Simulation summary

HSE06 on r²SCAN geometries run on a-InGaZnO4 at a low density of 4.75 g/cm³, O atom (bonded to 2 Ga and 1 Zn at 1.83 to 1.90 Å), defect-free, melt-quenched sample 3 (remark: such values missed their lab check; a learned potential made the glass) finished: quadrupole coupling C_Q of ¹⁷O = 4.65 MHz